Computed values

[r²SCAN+rVV10] Hf2Si2O5N2 in non-crystalline form, reaction Si-N + HBr → Si-Br + H-N of one molecule with one Si-N bond, for a single 1.78 Å bond selected for its low transition-state energy, attacked Si coordinated by 2 O and 2 N, leaving N by 1 Si and 3 Hf at 98°, 112° and 136° to that bond (remark: a learned potential made the glass; other bonds change too; the highest of 2 saddles; rough, as the saddle's unstable mode wasn't resolved; a higher saddle may lie on the way): zero-point energy correction to the transition-state energy relative to the free gas and the empty glass = 0.12 eV
[r²SCAN+rVV10] HfAl2O5 in non-crystalline form, reaction Al-O + H2 → Al-H + H-O of one molecule with one Al-O bond, single representative site, bond length 1.79 Å, nearest neighbors 4 O for the attacked Al and 2 Al and 2 Hf for the leaving O, whose other bonds lie at 107°, 109° and 110° to the breaking bond (remark: a learned potential made the glass; other bonds change too; the attacked bond doesn't fully break): zero-point energy correction to the transition-state energy relative to the free gas and the empty glass = 0.17 eV, zero-point contribution to the energy of reaction (referenced to the isolated molecule and pristine glass) = 0.28 eV